Simulation summary

Formula & Space group & System & Method & Remark & Result \\
\hline
Ce$_4$Rh$_{12}$Si & Im-3m & neutral Va$_\text{Rh}$ defect (12-fold site), supercell size: 34 atoms & HSEsol & - & density of electronic states g(E) within roughly 0.4 eV on either side of the Fermi level 0.646 states/eV per atom \\
AgAt & F-43m & (110) surface, 14.1 Å film & optB86b-vdW & doubtful: the cells may differ in a second way, such as a distortion that only some of them made, so their differences needn't come from the stated change & CBM depth below vacuum 4.7 eV \\
Mg$_3$CdZn$_4$S$_8$ & P3m1 & - & r²SCAN & - & a-axis lattice constant 3.919 angstrom; c 25.75 angstrom \\
Cr2Ti2WC5 & R-3m & Mo substituting for W, 1 in 4 & r²SCAN & - & density of electronic states g(E) within roughly 0.4 eV on either side of the Fermi level 0.383 states/eV per atom; spin polarization ratio near the Fermi energy 36.55 %; net spin magnetization integrated over the cell 15.15 μB; maximum atom-resolved spin moment 1.985 μB \\
BaSr$_2$LaIn$_4$ & I4/mmm & - & r²SCAN & - & volumetric mass density 5.536 g/cc; mean nearest-neighbor separation 3.482 angstrom; a-axis lattice constant 5.786 angstrom; c 32.64 angstrom; average distance from Sr to its 8 nearest neighbors 3.563 angstrom; average distance from Ba to its 8 nearest neighbors 3.631 angstrom \\
Sc$_3$RhGa$_3$Si$_2$ & P-62m & - & r²SCAN & - & a-axis lattice constant 6.569 angstrom; c 4.035 angstrom; volumetric mass density 5.540 g/cc; mean nearest-neighbor separation 2.606 angstrom; minimum nearest-neighbour distance 2.530 angstrom \\
Ca2IrInN & P4/mmm & Mn substituting for Ir, 1 in 6 & r2SCAN+rVV10 & doubtful & net spin magnetization integrated over the cell 2.711 μB \\
(11-20) Ba$_2$CaAu surface & R3m & 8.9 Å thick film & HISS & doubtful: it includes the strain energy of another functional's geometry & surface formation energy 0.4 J m-2 \\